Compound	Symmetry	System	Functional	Remark	Result
rutile germanium dioxide	-	point defect As_O, chemical potentials referenced to the elemental phases	rev-vdW-DF2 with HSE06 band edges	an unsure finite-size correction; not checked against measurements	formation energy with Fermi level in mid gap 6.61 eV; most stable charge with Fermi level in mid gap 5 e
gaseous GaMeI2⁻	-	doublet, anion of: diiodo(methyl)gallium	ωB97X-D3(BJ)	-	zero-point energy 0.999 eV; lowest harmonic wavenumber 52 cm-1; highest harmonic wavenumber 3134 cm-1
gas-phase reaction Al(CH3)3 + SiH(NH2)3 → AlH(CH3)2 + Si(CH3)(NH2)3	-	second reactant: a molecular model of a hydride on nitride; surface modeled: silicon nitride	transition-state theory with Eckart tunneling on PBE0-D3(BJ)//ωB97X-D3(BJ)	not checked against measurements; the pair has a much lower bound form, so the molecule may stay on the site instead; another of the model's groups binds in the highest saddle, which may lie too low	log10 of the rate constant in cm³ molecule⁻¹ s⁻¹ (100 °C, high-pressure limit) -20.8; log10 of the rate constant in cm³ molecule⁻¹ s⁻¹ (200 °C, high-pressure limit) -19.8; log10 of the rate constant in cm³ molecule⁻¹ s⁻¹ (300 °C, high-pressure limit) -19.2; log10 of the rate constant in cm³ molecule⁻¹ s⁻¹ (400 °C, high-pressure limit) -18.7
the reaction NC(O)O* → CO2* + N* on Cu(111)	-	-	rev-vdW-DF2	not checked against measurements	reaction energy (each species adsorbed separately) 0.26 eV
scission of chemisorbed SiCl into Cl and Si adatoms on Si-terminated NbSi₂(101̄2)	-	-	harmonic transition-state theory on r²SCAN+rVV10//rev-vdW-DF2	the same calculation in rev-vdW-DF2 missed its lab check on barriers	log10 of the forward rate constant in s⁻¹ (200 °C) 3.1; log10 of the forward rate constant in s⁻¹ (300 °C) 4.8; log10 of the forward rate constant in s⁻¹ (400 °C) 5.9; log10 of the backward rate constant in s⁻¹ (300 °C, per site at unit coverages) 4.2
diamond cubic silicon	-	point defect Scᵢ, net spin moment: 2 μB for charge +1, 3 μB for charge 0	HISS	the spin is unsure; such values missed their lab check	vertical emission energy if radiative (electron capture at charge +1) 0.15 eV; vertical photoionization energy (electron release from charge 0) 0.27 eV; vertical emission energy if radiative (hole capture at charge 0) 1.15 eV; vertical photoionization energy (hole release from charge +1) 1.26 eV
amorphous indium gallium zinc oxide with an atomic ratio of In:Ga:Zn = 5:1:6	-	In atom (bonded to 5 O at 2.07 to 2.23 Å), quenched sample no. 1, free of defects	r²SCAN with semicore states	such values missed their lab check, which had only other elements; a learned potential made the glass; the sign means little, as η is near 1	quadrupole coupling C_Q of ¹¹⁵In 244 MHz
a-HfO₂ (6.7 OH/nm²)	-	reaction Ru(tmm)(CO)3 → Ru(tmm)(CO)2* + CO (Ru(tmm)(CO)3 = tricarbonyl(trimethylenemethane)ruthenium) at a full inhibitor layer of (dimethylamino)trimethylsilane (bound by SiMe3(NMe2) + H* → SiC3H9* + C2H7N; 2.5 per nm²), less one molecule per cell,, 1.19 nm² supercell	optB88-vdW//r²SCAN+rVV10	not checked against measurements; one patch of a glass that a learned potential made	reaction energy (from the separated reactants to the adsorbed products) 0.34 eV; reaction energy (from the separated reactants to the separated products) 0.67 eV
gas-phase reaction Ti(OEt)4 → TiH(OEt)3 + MeCHO	-	-	ωB97M(2)//PBE0-D3(BJ)	not checked against measurements	reaction enthalpy at 298 K 208.8 kJ/mol
aqueous cleavage of the Si-N bond of Si(NH2)-NH at a corner of the cage Si4(NH)6, whose other corners bear H (a cluster model of silicon nitride) by water	-	extra explicit H2O: 3, medium: pure water, mechanism: associative	LC-ωPBE-D3(BJ)/SMD//B3LYP-D4	this method missed its lab check; the change with temperature is unreliable; ωB97M-V's Si-N barriers are far below those from measured etch rates	log10 of the Eyring rate per bond in s⁻¹ (80 °C, in pure water) 0.7; log10 of the Eyring rate per bond in s⁻¹ (160 °C, in pure water) 1.4
wurtzite AlN with Si on 6.25% of the cation sites and compensating vacancies on 2.08% of the cation sites	-	(0001) film at +3% biaxial strain, one quasi-random Al44Si3N48 cell, single domain	r²SCAN+rVV10	this method missed its lab check	piezoelectric constant d33,f of a clamped film (along its normal) 7.52 pm/V
h-boron nitride	P6₃/mmc	point defect Clᵢ	DFT-HSE06	a lower state may be missing; this method missed its lab check	highest stable charge 1 e; lowest stable charge -1 e
4H-silicon carbide	P6₃mc	point defect Nᵢ, 4H polytype, neutral, 1 unpaired electron, 1e20 defects/cm³, averaged over directions	HSE06 (partly with r²SCAN force constants) + T-matrix and Boltzmann transport	the same calculation in r2SCAN missed its lab check; leaves out scattering by the defect's spin or reorientation; from a small supercell, whose images affect the defect strongly	lattice thermal conductivity at 300 K (free paths limited by boundaries to 20 nm) 26.3 W/(m K); lattice thermal conductivity at 300 K (free paths limited by boundaries to 100 nm) 57.9 W/(m K); lattice thermal conductivity at 300 K (free paths limited by boundaries to 1000 nm) 113 W/(m K)
the gas-phase dissociative ionization e⁻ + SnMe3(dmae) → SnMe3⁺ + dmae + 2 e⁻	-	dmae: 2-dimethylaminoethoxo	r²SCAN-D4//ωB97X-D3(BJ)	not checked against measurements	thermochemical threshold energy at 0 K 9.57 eV
gaseous SiCl2(OEt)	-	name: dichloro(ethoxo)silicon	ωB97M-V without VV10//ωB97X-D3(BJ)	not checked against measurements	mean static electronic polarizability 12.6 Å³
α-tin monoxide	-	point defect Tiᵢ	DFT-HSE06	a lower state may be missing; a further charge may be stable; this method missed its lab check	lowest stable charge 0.00 e